compound, space group, system, method, result
NbRh2Zn, Immm, -, PBEsol+DMFT, maximum PM-phase persistent d-shell moment 0.137 μ_B; maximum equal-time d-shell moment 1.698 μ_B; quasiparticle mass renormalisation 1.135
SrRhGa, P4/nmm, biaxially strained by +0.75% in the (001) plane, PBEsol+DMFT, maximum PM-phase persistent d-shell moment 0.011 μ_B; maximum equal-time d-shell moment 1.114 μ_B; quasiparticle mass renormalisation 1.030
ScCo2Pb, Fm-3m, -, PBEsol+DMFT, maximum PM-phase persistent d-shell moment 0.512 μ_B; maximum equal-time d-shell moment 1.431 μ_B; quasiparticle mass renormalisation 2.092
MoWGe2Si2, Cmmm, -, PBEsol+DMFT, maximum PM-phase persistent d-shell moment 0.000 μ_B; maximum equal-time d-shell moment 1.686 μ_B; quasiparticle mass renormalisation 1.033
TiRh2Al, P4/mmm, -, PBEsol+DMFT, maximum PM-phase persistent d-shell moment 0.126 μ_B; maximum equal-time d-shell moment 1.534 μ_B; quasiparticle mass renormalisation 1.149
FeRh3Al2, P4/mmm, -1.5% uniaxial strain along [100], PBEsol+DMFT, maximum PM-phase persistent d-shell moment 2.948 μ_B; maximum equal-time d-shell moment 3.078 μ_B
IrNiSn4, P4/mmm, -, PBEsol+DMFT, maximum PM-phase persistent d-shell moment 0.027 μ_B; maximum equal-time d-shell moment 0.955 μ_B; quasiparticle mass renormalisation 1.055
NiSi2P3, Imm2, +2% axial strain in the [100] direction, PBEsol+DMFT, maximum PM-phase persistent d-shell moment 0.109 μ_B; maximum equal-time d-shell moment 0.989 μ_B; quasiparticle mass renormalisation 1.283
NbAl2Mn3, P4/mmm, -, PBEsol+DMFT, maximum PM-phase persistent d-shell moment 2.980 μ_B; maximum equal-time d-shell moment 3.246 μ_B
LiVCoAl, F-43m, "(001) biaxial strain, ε∥ = +2.4%, ε⊥ = 0", PBEsol+DMFT, maximum PM-phase persistent d-shell moment 0.052 μ_B; maximum equal-time d-shell moment 1.966 μ_B
Pd7Zn, Fm-3m, -, PBEsol+DMFT, maximum PM-phase persistent d-shell moment 0.090 μ_B; maximum equal-time d-shell moment 0.681 μ_B; quasiparticle mass renormalisation 1.178
Cr2MoFe6Si3, Immm, -, PBEsol+DMFT, maximum PM-phase persistent d-shell moment 1.774 μ_B; maximum equal-time d-shell moment 2.502 μ_B
NiS2, P-3m1, on the lattice of NiSe2, PBEsol+DMFT, maximum PM-phase persistent d-shell moment 0.093 μ_B; maximum equal-time d-shell moment 1.119 μ_B; quasiparticle mass renormalisation 1.142
Rh4Co, C2/m, -, PBEsol+DMFT, maximum PM-phase persistent d-shell moment 0.968 μ_B; maximum equal-time d-shell moment 1.743 μ_B; quasiparticle mass renormalisation 1.692
Lu2Rh2Sb, Immm, -, PBEsol+DMFT, maximum PM-phase persistent d-shell moment 0.055 μ_B; maximum equal-time d-shell moment 1.164 μ_B; quasiparticle mass renormalisation 1.048
KRhS2, P-3m1, -, PBEsol+DMFT, maximum PM-phase persistent d-shell moment 0.036 μ_B; maximum equal-time d-shell moment 1.161 μ_B